Within harmonic transition-state theory on r2SCAN+rVV10//rev-vdW-DF2, the reaction CF3C(O)CC(CF)O* → CC(O)CC(CF3)O* + F* on Al/Cu-terminated θ-CuAl2(101) (remark: the same calculation in rev-vdW-DF2 missed its lab check on barriers) is found to have a log₁₀ of the forward rate constant k_f (s⁻¹) at 200 °C of 11.1, a log₁₀ of the forward rate constant k_f (s⁻¹) at 300 °C of 11.5, a log₁₀ of the forward rate constant k_f (s⁻¹) at 400 °C of 11.8 and a log10(k_rev/s⁻¹) at 300 °C, per site at unit coverages of -10.3. Within r2SCAN, interstitial Ar in BN (space group F-43m) (in the lowest-energy configuration along its migration path) (remark: a rival form or path lies close; not checked against measurements) is found to have a lowest principal value of the force dipole tensor at defect charge q = 0 (positive when it dilates the crystal) of 20.0 eV, an intermediate eigenvalue of the elastic dipole tensor in charge state 0 (positive for lattice expansion) of 20.0 eV and an elastic dipole tensor, max. principal value (q = 0, > 0 for expansion) of 105.2 eV. Within binary-encounter-Bethe (BEB) theory on G0W0 levels//ωB97X-D3(BJ), gaseous ZnEt(OiPr) (name: ethyl(isopropoxo)zinc) (remark: not checked against measurements) is found to have a 70 eV total electron ionisation (EI) cross-section of 19.2 Å², a 100 eV total electron ionisation (EI) cross-section of 19.1 Å², a 200 eV total electron ionisation (EI) cross-section of 15.9 Å², a 500 eV total electron ionisation (EI) cross-section of 9.81 Å² and a 1000 eV total electron ionisation (EI) cross-section of 6.12 Å². Within optB88-vdW//rev-vdW-DF2, the elementary step HCHO* → CH₂* + O* on CH₂CHCHCH₂-covered Mo(110) with 1.8 preadsorbed CH₂CHCHCH₂ per nm² (A = 1.12 nm²) (remark: the same calculation in rev-vdW-DF2 missed its lab check on clean surfaces' barriers; the layer has a lower arrangement that the search missed) is found to have a forward activation barrier from the adsorbed reactant of 0.48 eV, a reverse barrier referenced to the products adsorbed separately of 2.02 eV and an E_TS(covered) − E_TS(clean), both relative to the gas phase of 0.00 eV. H₂O₂ oxidation of the Si–H bond in Si(OSiH₃)₂(SiH₃)-H in water in the presence of HF (cluster model of native oxide on Si) (3 more explicit waters, c(etchant) = 1 mol/L, etchant preassembled, oxidation in multiple steps) was studied in ωB97M-V/SMD//B3LYP-D4 (remark: this method missed its lab check), where its free energy of activation ΔG_act (25 °C, max. rise from reactants or any prior minimum) equals 130.0 kJ mol⁻¹ and its log10(k_Eyring/s⁻¹) per bond at 25 °C with 1 mol/L pre-associated etchant equals -10.0. Within PBEsol on r2SCAN geometries, an extra W atom in amorphous Ti37Al27C36 (relaxed from the largest voids, mean over sites) (remark: not checked against measurements; a learned potential made the glass; an estimate, as the glass settled further at some sites) is found to have a solution energy with bulk tungsten as the reference state of 0.92 eV. A Cl atom (bonded to Hf; one of 4 alike) of intact adsorbed HfCl4 on amorphous Si₂N₂O terminated with 1.7 NH₂, 3.4 OH and 3.4 NH per nm² (coverage 0.85 × 10¹⁴ cm⁻²) was studied in r2SCAN ΔSCF on r2SCAN+rVV10 geometries (remark: its lab check passed, but had no case like this; one small patch, and a learned potential made the glass; the surface is metastable, as it has a lower form), where its Cl 2p3/2 binding energy (referenced to the vacuum level of the adsorbate-free surface, calibrated to one measured line) equals 203.63 eV. Within r2SCAN on r2SCAN+rVV10 geometries, a Co atom (in C5H5Co; bonded to 5 C, and to 3 Co of the surface) of the adsorbed product of the step Co(C5H5)(CO)* → Co(C5H5)* + CO* (earlier: CoCp(CO)2 dissociates at its bond to CO) on clean (0001) surface of cobalt (coverage 1.19 × 10¹⁴ cm⁻²) (remark: the product may have lower forms) is found to have an atoms-in-molecules (AIM) charge on Co in the ground state of 0.32 e, a Bader charge of Co with the core hole (hole charge included) of 0.19 e, a Co local magnetic moment (spin part, ground state) of 1.82 μ_B, a Co atomic spin moment (core-hole state) of 0.67 μ_B and a core-hole-induced increase in the adsorbate's Bader electron count (overestimates CT) of 1.04. the gas-phase abstraction Cu(hfac)(cod) + OH → Cu(cyclo[CH2CH2CHCHCH2CHCHCH])(hfac) + H2O (cod: 1,5-cyclooctadiene, hfac: hexafluoroacetylacetonate) was studied in ωB97X-D3(BJ), where its ΔS_rxn at 298 K and 1 bar equals 14.1 J/(mol K) and its ZPE correction to ΔH_rxn equals -2.8 kJ mol⁻¹. An O atom (bonded to 1 Ga and 3 Zn; 3.63 Å from the defect) at an O vacancy (charge +2; the missing O was bonded to 2 Ga and 1 Zn; nearest metals Zn at 2.3 Å, Ga at 2.9 Å, Ga at 2.9 Å, Zn at 3.0 Å and Zn at 3.2 Å) in a-Ga-Zn-O (cation ratio Ga:Zn = 1:5) was studied in LAK on r2SCAN geometries (remark: such values missed their lab check; a learned potential made the glass; includes a lasting rearrangement of the glass), where its ¹⁷O NMR quadrupolar coupling parameter C_Q equals -2.47 MHz. An O atom (bonded to 3 Ga at 1.87 to 1.95 Å) in amorphous In-Ga-Zn-O (In:Ga:Zn = 2:3:1) (sample 4, generated by quenching, no defect introduced) was studied in LAK on r2SCAN geometries (remark: such values missed their lab check; a learned potential made the glass), where its ¹⁷O NMR quadrupolar coupling parameter C_Q equals 5.30 MHz. An ordered monolayer of the carboxylic acid C12H24O3 (R-COOH → RCOO* + ½ H2, R = 11-hydroxyundecyl) on (110) face of bare tantalum (4.35 molecules/nm², 1 per cell) was studied in BEEF-vdW on rev-vdW-DF2 geometries (remark: not checked against measurements; a carboxylate has bent over, and binds through its carbon too), where its average reaction energy per adsorbate (uncoated surface and gas as reference, negative = favourable) equals -3.61 eV. Within PBEsol on HSE06 geometries, the complex formed by an Al-on-Hf substitution and a N-on-O substitution in ordered Hf₀.₅Zr₀.₅O₂ (space group Pc) (polar orthorhombic phase, Hf and Zr in alternate (001) planes, charge -1, spin 1/2, on the O site with 2 Hf and 1 Zr at a mean 2.11 Å, about C1 symmetry, nucleus: O with 2 Zr at 2.04 to 2.14 Å and 1 Hf at 2.13 Å, 2.89 Å from the atom with the most spin) (remark: this charge is never the stable one) is found to have a ¹⁷O hyperfine coupling (A_xx + A_yy + A_zz)/3 of -7.20 MHz, an anisotropic ¹⁷O hyperfine coupling constant b (A∥ = a + 2b) of -3.82 MHz, a ¹⁷O quadrupolar coupling constant C_Q of 1.55 MHz and an atomic spin population (Voronoi partitioning) of 0.023 electrons. Within HSE06, a Pt-on-In substitution in cubic InP (space group F-43m) (overall spin moment 2 μB when the defect charge is +1, 3 μB when it is 0) (remark: the spin is unsure; such values missed their lab check) is found to have an emission bandwidth at 0 K for electron capture by a center of charge +1 of 0.13 eV and a PL FWHM (0 K, hole capture, initial charge 0) of 0.11 eV. Within G0W0@ωB97X-D3(BJ)//ωB97X-D3(BJ), gaseous FNO2 (name: nitryl fluoride) is found to have a negative of the energy of occupied level 1 relative to vacuum, counted from the highest, degenerate levels grouped of 13.5 eV, a negative of the energy of occupied level 2 relative to vacuum, counted from the highest, degenerate levels grouped of 14.0 eV, a negative of the energy of occupied level 3 relative to vacuum, counted from the highest, degenerate levels grouped of 14.6 eV, a negative of the energy of occupied level 4 relative to vacuum, counted from the highest, degenerate levels grouped of 16.1 eV, a negative of the energy of occupied level 5 relative to vacuum, counted from the highest, degenerate levels grouped of 16.7 eV and a negative of the energy of occupied level 6 relative to vacuum, counted from the highest, degenerate levels grouped of 20.0 eV. An F atom (bonded to W, and to Ga of the surface; F-W 2.17 Å, F-surface Ga 1.92 Å) of intact adsorbed WF6 on bare GaN(10-10) (coverage 1.01 per nm²) was studied in PBEsol ΔSCF on r2SCAN+rVV10 geometries (remark: not checked against measurements; partly dissociated, with a bond stretched by over 18%), where its F 1s binding energy shift relative to F bonded to W in gas-phase WF₆ equals -3.33 eV. Within HSE06, the complex formed by a Ga-on-Al substitution and a N vacancy in wurtzite AlN (space group P6₃mc) (charge 0, spin 1/2, about C1 symmetry, nucleus: N with 3 Al at 1.86 to 1.88 Å and 1 Ga at 1.97 Å, 1.97 Å from the atom with the most spin) is found to have a PAW-sphere p spin population of the atom of 0.029 electrons. Within binary-encounter-Bethe (BEB) theory on G0W0 levels//ωB97X-D3(BJ), gaseous SnF(OH)2 (name: fluorodihydroxotin) (remark: this method missed its lab check) is found to have a peak value of the total electron ionisation cross-section Q_ion of 8.73 Å². the product complex of the gas-phase oxygen transfer IrCp + N2O → IrOCp + N2 (multiplicity = 3) was studied in r2SCAN-D4//ωB97X-D3(BJ) (remark: not checked against measurements; strong spin-orbit coupling is left out), where its ΔH(298 K) relative to separated reactants equals -372.0 kJ mol⁻¹. an extra C atom in amorphous Ta36Si14N50 (in one cell, at the most stable site, with nearby atoms Si 1.91, Ta 2.08, Ta 2.15, Ta 2.28 Å away) was studied in r2SCAN (remark: a most stable site has a host atom moved to another place, and a lower one may have been missed; a learned potential made the glass), where its Bader atomic charge q(C) equals -1.98 e, its approximate partial volume of C equals 2.6 Å³ and its displacement of the most displaced host atom (N) equals 2.05 Å. Within HSE06 ΔSCF on r2SCAN+rVV10 geometries, a C atom (in C10H31N5Ta; bonded to 3 H and N; one of 10 alike) of reacted Ta(NMe2)5 (turned into C10H31N5Ta (with H from the slab, on O)) on hydroxyl-covered monoclinic ZrO₂(-111) with a bridging OH density of 4.5 × 10¹⁴ cm⁻² (coverage 0.75 × 10¹⁴ cm⁻²) (remark: not checked against measurements; other products may be lower) is found to have a ΔBE(C 1s) referenced to C with 3 H neighbors and one N neighbor in gaseous Ta(NMe2)5 of -0.24 eV. Si–N bond cleavage in Si(OH)₃-N(CH₃)SiH₃ (a cluster model of SiCN) by HF₂⁻ in aqueous solution (3 additional explicit water molecules, 1 M etchant, associative mechanism) was studied in ωB97M-V/C-PCM//B3LYP-D4 (remark: this method missed its lab check; the change with temperature is unreliable; ωB97M-V's Si-N barriers are far below those from measured etch rates), where its log10 of the reaction rate per bond in 1/s from the Eyring equation at 80 °C with 1 M etchant equals 2.8. Within ωB97M-V//ωB97X-D3(BJ), the product adduct in the gas-phase ligand-exchange reaction of RuF₅ with BCl₃ to give RuClF₄ and BCl₂F (spin multiplicity 4) (remark: not checked against measurements) is found to have a ΔH(298 K) relative to separated reactants of -130.2 kJ mol⁻¹. Within LAK on r2SCAN geometries, an In atom (bonded to 6 O; 3.26 Å from the defect) at an O vacancy holding two H (charge 0; as two H on metals; the missing O was bonded to 4 In; nearest metals In at 2.2 Å, In at 2.3 Å, In at 2.4 Å, In at 2.8 Å and Zn at 3.0 Å) in amorphous In-Ga-Zn oxide (In:Ga:Zn = 2:1:3) (remark: such values missed their lab check, which had only other elements; a learned potential made the glass) is found to have a C_Q (e²qQ/h) of ¹¹⁵In of 280 MHz.